Calculated properties

polar orthorhombic (Pca21) Hf0.5Zr0.5O2 with Y on 6.25% of the cation sites and Ta on 6.25% of the cation sites ((001) film at 0% biaxial strain, one quasi-random Hf14Zr14Y2Ta2O64 cell, uniform polarization reversal through the tetragonal structure) was studied in r2SCAN+rVV10, where its mean travel of the anions relative to the cations equals 0.566 Å and its effective charge of an anion over its travel equals -1.96 e.
ZrO2 (polar orthorhombic Pca2₁) doped with Nd on 6.25% of the cation sublattice and charge-balanced by vacancies on 1.56% of O sites (film orientation (111), biaxial strain 0%, one Zr30Nd2O63 SQS, switching path: uniform, via Pbcm, oxygen through the cation planes) was studied in r2SCAN+rVV10, where its mean travel of the anions relative to the cations equals 0.711 Å and its effective charge of an anion over its travel equals -2.02 e.
polar orthorhombic (Pca21) Hf0.25Zr0.75O2 with Sr on 3.12% of the cation sites and compensating vacancies on 1.56% of the O sites (stress-free, one quasi-random Zr24Hf7SrO63 cell, uniform polarization reversal with oxygen crossing the cation planes, through Pbcm) was studied in r2SCAN+rVV10, where its mean travel of the anions relative to the cations equals 0.690 Å and its effective charge of an anion over its travel equals -2.02 e.